First-principles data

r2SCAN ΔSCF gives an O atom (of a hydroxyl; neighbours Ga at 1.84 Å (which has 4 O), In at 2.13 Å (5 O); H at 1.055 Å; 1.05 Å from the defect) at an O vacancy holding two H (charge +2; as one H on metal and a hydroxyl; the missing O was bonded to 3 In; nearest metals In at 2.0 Å, In at 2.1 Å, In at 2.3 Å, Zn at 3.1 Å and In at 3.2 Å) in non-crystalline InGaZnO4 (remark: a learned potential made the glass; without the cell's charged background, about 0.2 eV higher per unit of positive charge) a ΔBE(O 1s) relative to the O mean in the defect-free film of 1.14 eV.

r2SCAN ΔSCF on r2SCAN+rVV10 geometries gives an O atom (bonded to Mo, and to Hf of the surface) of intact adsorbed MoO2Cl2 on HfO2(001) (monoclinic, fluorinated, bridging F: 7.6 nm⁻²) (coverage 0.95 × 10¹⁴ cm⁻²) (remark: not checked against measurements; one of several forms of this termination; the surface is metastable, as it has a lower form; partly dissociated, with a bond stretched by over 18%) an O 1s core-level shift with respect to Mo-bound O in gaseous MoO2Cl2 of -1.49 eV, an initial-state contribution to the O 1s core-level shift relative to O bonded to Mo in gas-phase MoO2Cl2 of -0.08 eV and a final-state term of ΔBE(O 1s) vs. gas-phase MoO2Cl2 (reference O bonded to Mo) of -1.41 eV.

LAK ΔSCF on r2SCAN geometries predicts that an O atom (of a hydroxyl; neighbours Zn at 2.06 Å (which has 4 O), In at 2.23 Å (5 O), In at 2.42 Å (6 O); H at 0.978 Å; 0.98 Å from the defect) at interstitial H (charge +1; as a hydroxyl; nearest metals Zn at 2.5 Å, In at 2.7 Å, In at 2.8 Å, In at 3.2 Å and In at 3.2 Å) in amorphous In-Ga-Zn-O (In:Ga:Zn = 2:1:1) (remark: a learned potential made the glass; without the cell's charged background, about 0.2 eV higher per unit of positive charge) has a ΔBE(O 1s) relative to the O mean in the defect-free film of 1.71 eV.

r2SCAN ΔSCF on HSE06 geometries predicts that an O atom (bonded to 4 Al at 1.86 to 2.25 Å; 3.2 Å into the amorphous Al2O3 from the interface at the N face (000-1) of Al0.25Ga0.75N) in a stack of Al0.25Ga0.75N(0001) with an overlayer of Al2O3 (remark: atoms' shifts narrowly missed their lab check; one small model of the interface; the glass has partly ordered) has a core-level shift (CLS) of O 1s from its mean binding energy at interior sites of the amorphous Al2O3 of 0.33 eV.

HSE06 ΔSCF on r2SCAN geometries predicts that an O atom (neighbours Zn at 1.91 Å (which has 3 O), Ga at 2.00 Å (5 O), In at 2.20 Å (7 O), In at 2.55 Å (5 O); 2.71 Å from the defect) at an O vacancy holding one H (charge -1; as H on metal; the missing O was bonded to 3 In; nearest metals In at 1.9 Å, In at 2.2 Å, In at 2.4 Å, In at 2.5 Å and Ga at 3.6 Å) in amorphous In-Ga-Zn-O (In:Ga:Zn = 5:1:6) (remark: not checked against measurements; a learned potential made the glass; it may ionize in a larger cell; metals trap two of the electrons, and in HSE06 such forms are almost never as stable as charge +1; includes a lasting rearrangement of the glass; without the cell's charged background, about 0.2 eV higher per unit of positive charge) has a ΔBE(O 1s) relative to the O mean in the defect-free film of 0.09 eV.

PBEsol ΔSCF on r2SCAN+rVV10 geometries gives an O atom (in C3H6O2; bonded to C, and to Si of the surface) of reacted EtCOOH (turned into C4H9O2 (with CH3 from the slab, on Si)) on am-SiO2 with a surface concentration of 4.1 Si-CH3 moieties per nm² (coverage 0.69 × 10¹⁴ cm⁻²) (remark: not checked against measurements; one small patch, and a learned potential made the glass; other products may be lower) a core-level O 1s binding-energy shift (relative to O bonded to C in gaseous EtCOOH) of -1.07 eV.

PBEsol ΔSCF on HSE06 geometries predicts that an O atom (bonded to 2 Si at 1.61 to 1.64 Å with an angle of 178°; 2.5 Å into the amorphous SiO2 from the Si/SiO2 interface at the channel's upper face) in a stack of HfO2/SiO2 on Si(001) (model 2) (remark: atoms' shifts narrowly missed their lab check; one small model of the interface) has an O 1s core-electron binding-energy shift ΔE_b against the interior average of the amorphous SiO2 on the top face of the channel of -0.02 eV, an initial-state (IS) core-level shift ΔE_IS of O 1s, with the mean binding energy inside the amorphous SiO2 on the channel's top face taken as zero of 0.01 eV and a total minus initial-state O 1s core-level shift, both relative to the mean line inside the amorphous SiO2 on the channel's upper face of -0.03 eV.

r2SCAN ΔSCF predicts that the Te_O defect in monoclinic ZrO2 (charge 0, on the O site with 3 Zr at 2.05 to 2.16 Å, atom: O with 4 Zr at 2.05 to 2.28 Å, 4.4 Å from the defect) (remark: such values missed their lab check) has an O 1s core-level shift relative to the same site in the perfect crystal of 0.37 eV, an O 1s core-level shift with respect to the site-averaged pristine bulk value of 0.59 eV, an initial-state O 1s binding-energy shift with respect to the corresponding site in the pristine crystal of 0.34 eV and a final-state term of the O 1s CLS (referenced to the equivalent site in the defect-free bulk) of 0.03 eV.

PBEsol ΔSCF on HSE06 geometries predicts that an O atom (bonded to 3 Hf at 2.04 to 2.09 Å; 5.9 Å into the monoclinic HfO2 from the interface) in a stack of monoclinic HfO2(001)/amorphous SiO2 stack (remark: atoms' shifts narrowly missed their lab check; one small model of the interface) has an O 1s core-level shift relative to the mean binding energy inside the monoclinic HfO2 of -0.08 eV, an initial-state part of the O 1s shift (relative to the mean line inside the monoclinic HfO2) of -0.10 eV and a final-state (screening) part of the O 1s shift (relative to the mean line inside the monoclinic HfO2) of 0.02 eV.

HSE06 ΔSCF on r2SCAN+rVV10 geometries predicts that an O atom (bonded to Ru, and to Si of the surface; one of 2 alike) of intact adsorbed RuO4 on Si(111), with one H on each top Si atom (coverage 0.87 per nm²) (remark: not checked against measurements; at best metastable, as a reacted form is lower; a bond of the surface opens; less sure, as electrons probably drifted into a level that the hole pulls down) has an O 1s core-level shift with respect to Ru-bound O in gaseous RuO4 of -3.67 eV.

PBEsol ΔSCF on HSE06 geometries gives an O atom (bonded to 2 Si at 1.60 Å with an angle of 134°; 3.0 Å from the defect's centre; 5.2 Å into the amorphous SiO2 from the interface) at interstitial H (charge -1; 6.0 Å into the amorphous SiO2 from the interface) in a stack of SiO2 film on the Si(111) substrate (remark: atoms' shifts narrowly missed their lab check; one small model of the interface) an O 1s core-level shift with respect to the mean binding energy in the interior of a-SiO2 without the defect of -0.79 eV, an initial-state term of the O 1s XPS chemical shift, measured from the mean peak position within the amorphous SiO2 layer of the model without the defect of -0.76 eV and a final-state term in ΔE_B(O 1s), taking the interior mean of the defect-free amorphous SiO2 as zero of -0.03 eV.

LAK ΔSCF on r2SCAN geometries predicts that an O atom (neighbours Ga at 1.80 Å (which has 4 O), Ga at 1.85 Å (5 O), Ga at 1.93 Å (5 O)) in amorphous indium gallium oxide with an atomic In:Ga ratio of 1:5 (melt-quench model no. 1, without defects) (remark: not checked against measurements; a learned potential made the glass) has a ΔBE(O 1s) relative to the O mean in the defect-free film of -0.20 eV.